Simulation summary

[r²SCAN-D4//ωB97X-D3(BJ)] gas-phase bond fission of GaF₂Cl yielding GaFCl + F (remark: not checked against measurements): bond dissociation energy D_0 = 5.08 eV
[PBE0-D3(BJ)//ωB97X-D3(BJ)] gas-phase bond fission of SbH₂Br yielding SbHBr + H (remark: not checked against measurements): bond dissociation energy D_0 = 2.59 eV
[r²SCAN-D4//ωB97X-D3(BJ)] reaction SnH₂(SiH₃)(g) → SnH₂(g) + SiH₃(g) (remark: not checked against measurements): bond dissociation energy D_0 = 1.78 eV
[CCSD(T)//ωB97X-D3(BJ)] gas-phase bond fission of TaF₃Cl yielding TaF₂Cl + F (remark: not checked against measurements): bond dissociation energy D_0 = 5.68 eV
[PBE0-D3(BJ)//ωB97X-D3(BJ)] gas-phase dissociation SnMe3Ph → SnMe2Ph + CH3 (remark: not checked against measurements): bond dissociation energy D_0 = 2.86 eV
[PBE0-D3(BJ)//ωB97X-D3(BJ)] gas-phase dissociation AlMe(dmae) → Al(dmae) + CH3, dmae: 2-dimethylaminoethoxo (remark: not checked against measurements): bond dissociation energy D_0 = 1.88 eV
[PBE0-D3(BJ)//ωB97X-D3(BJ)] gas-phase dissociation Rh(Me-amd)(C2H4) → Rh(Me-amd) + C2H4, Me-amd: N,N'-dimethylacetamidinato (remark: not checked against measurements; a ground state's spin is unsure): bond dissociation energy D_0 = 2.07 eV
[ωB97M-V//ωB97X-D3(BJ)] gas-phase bond fission of SiF₂BrI yielding SiFBrI + F (remark: not checked against measurements): bond dissociation energy D_0 = 6.55 eV
[CCSD(T)//ωB97X-D3(BJ)] the gas-phase dissociation BiF → Bi + F (remark: not checked against measurements): bond dissociation energy D_0 = 3.85 eV
[r²SCAN-D4//ωB97X-D3(BJ)] the gas-phase dissociation Cu(NH2) → Cu + NH2 (remark: not checked against measurements): bond dissociation energy D_0 = 2.57 eV
[B2GP-PLYP-D3(BJ)//ωB97X-D3(BJ)] gas-phase dissociation HfMeF3 → HfF3 + CH3 (remark: not checked against measurements): bond dissociation energy D_0 = 3.40 eV
[B2GP-PLYP-D3(BJ)//ωB97X-D3(BJ)] gas-phase bond fission of GeBr₂ yielding GeBr + Br (remark: not checked against measurements): bond dissociation energy D_0 = 3.43 eV
[CCSD(T)//ωB97X-D3(BJ)] reaction PH₂(SiH₃)(g) → PH₂(g) + SiH₃(g) (remark: not checked against measurements): bond dissociation energy D_0 = 2.98 eV
[ωB97M-V//ωB97X-D3(BJ)] gas-phase dissociation S(OH)(OiPr) → S(OiPr) + OH (remark: not checked against measurements): bond dissociation energy D_0 = 3.12 eV
[r²SCAN-D4//ωB97X-D3(BJ)] gas-phase dissociation As(OEt)3 → As(OEt)2 + OEt (remark: not checked against measurements; a structure keeps a stray imaginary mode): bond dissociation energy D_0 = 3.08 eV
[CCSD(T)//ωB97X-D3(BJ)] gas-phase bond fission of AlHF₂ yielding AlF₂ + H (remark: not checked against measurements): bond dissociation energy D_0 = 3.67 eV